Calculated properties

Formula & Case & Method & Remark & Result \\
\hline
polar o-HfO2 with 6.25% of the cations replaced by In and 1.56% of the O sites left vacant as compensation & (001)-oriented film at 0% biaxial strain, single Hf30In2O63 special quasirandom structure & r2SCAN+rVV10 & - & effective coordination number (ECN) of In 6.1; mean bond distance of In to its bonded neighbours 2.179 Å; effective coordination number (ECN) of Hf 6.7; mean bond distance of Hf to its bonded neighbours 2.129 Å; effective coordination number (ECN) of O 3.4; mean bond distance of O to its bonded neighbours 2.131 Å \\
In-doped monoclinic ZrO2 (P21/c) with In on 6.25% of cation sites and charge-compensating vacancies on 1.56% of O sites & epitaxial constraint: polar phase (001), biaxial strain 0%, orientation of lowest energy for this phase, 1 SQS, Zr30In2O63 & r2SCAN+rVV10 & - & effective coordination number (ECN) of In 6.1; mean bond distance of In to its bonded neighbours 2.174 Å; effective coordination number (ECN) of Zr 6.6; mean bond distance of Zr to its bonded neighbours 2.138 Å; effective coordination number (ECN) of O 3.4; mean bond distance of O to its bonded neighbours 2.140 Å \\
anatase TiO2:In,H (1 In replacing Ti, 1 interstitial H, 8-formula-unit cell) & most stable configuration found, cell and ions fully relaxed, Cm symmetry & r2SCAN+rVV10 & not checked against measurements & ECN of In 5.7; largest deviation of In from its ideal lattice site 0.01 Å; largest deviation of O from its ideal lattice site 0.45 Å; average H–ligand bond length 0.979 Å; min. H bond length 0.979 Å; ECN of H 1 \\
non-polar orthorhombic (Pbcn) HfO2 with In on 12.5% of the cation sites and Ta on 12.5% of the cation sites & stress-free, one quasi-random Hf24In4Ta4O64 cell & r2SCAN+rVV10 & - & effective coordination number (ECN) of In 5.8; mean bond distance of In to its bonded neighbours 2.148 Å; effective coordination number (ECN) of Hf 5.8; mean bond distance of Hf to its bonded neighbours 2.079 Å; effective coordination number (ECN) of Ta 5.7; mean bond distance of Ta to its bonded neighbours 1.983 Å \\
tetragonal (P42/nmc) Hf0.5Zr0.5O2 with In on 6.25% of the cation sites and Ta on 6.25% of the cation sites & stress-free, one quasi-random Hf14Zr14In2Ta2O64 cell & r2SCAN+rVV10 & - & effective coordination number (ECN) of In 5.8; mean bond distance of In to its bonded neighbours 2.167 Å; effective coordination number (ECN) of Hf 6.4; mean bond distance of Hf to its bonded neighbours 2.129 Å; effective coordination number (ECN) of Zr 6.5; mean bond distance of Zr to its bonded neighbours 2.146 Å \\
anatase-phase TiO2 in which 1 In and 1 Ta replace Ti atoms in a cell of 8 formula units & lowest-energy arrangement identified, zero stress, space group P-42m & r2SCAN+rVV10 & not checked against measurements; its symmetry isn't settled & ECN of In 5.8; largest deviation of In from its ideal lattice site 0.00 Å; average Ta–ligand bond length 1.960 Å; min. Ta bond length 1.922 Å; ECN of Ta 5.7; largest deviation of Ta from its ideal lattice site 0.00 Å \\
antipolar orthorhombic (Pbca) ZrO2 with In on 6.25% of the cation sites and Nb on 6.25% of the cation sites & stress-free, one quasi-random Zr28In2Nb2O64 cell & r2SCAN+rVV10 & - & effective coordination number (ECN) of In 6.8; mean bond distance of In to its bonded neighbours 2.208 Å; effective coordination number (ECN) of Zr 6.8; mean bond distance of Zr to its bonded neighbours 2.148 Å; effective coordination number (ECN) of Nb 6.7; mean bond distance of Nb to its bonded neighbours 2.052 Å \\
antipolar o-ZrO2 (Pbca) with 6.25% In cation substitution compensated by 1.56% vacancies on the O sublattice & fully relaxed, single Zr30In2O63 SQS & r2SCAN+rVV10 & - & effective coordination number (ECN) of In 6.3; mean bond distance of In to its bonded neighbours 2.185 Å; effective coordination number (ECN) of Zr 6.8; mean bond distance of Zr to its bonded neighbours 2.147 Å; effective coordination number (ECN) of O 3.4; mean bond distance of O to its bonded neighbours 2.147 Å \\